Zn3CdAs4P4 (P1) / r2SCAN+rVV10 / volume: 20.5 Å^3/atom
Pb2AlNbO6 (Fm-3m) / LAK / volume: 12.5 Å^3/atom
GeSi3 (P-4m2), at 0.5 GPa / GFN1-xTB (tight binding) / volume: 22.4 Å^3/atom
ordered AlP0.75Sb0.25 (P3m1) / rMS-RPBEl / volume: 23.0 Å^3/atom
W2AlC (P6_3/mmc) / AM05 / volume: 13.0 Å^3/atom
MoWO5 (Amm2) / rMS-RPBEl / volume: 13.4 Å^3/atom
ordered CdS0.5Se0.25Te0.25 (P4mm) / r2SCAN / volume: 23.3 Å^3/atom
HfSiC2 (Pmn21) / PBEsol / volume: 11.2 Å^3/atom
CsTlTiCl5Br (Imm2) / r2SCAN+SOC / volume: 29.6 Å^3/atom
Cu2HgSnS2Se2 (Fmm2) / PBEsol / volume: 22.4 Å^3/atom
Y2SiGeO7 (P2_1/m) / PBEsol / volume: 13.1 Å^3/atom
Mn2CoAl (F-43m) / CHGNet 0.3.0 (machine-learned potential) / volume: 11.8 Å^3/atom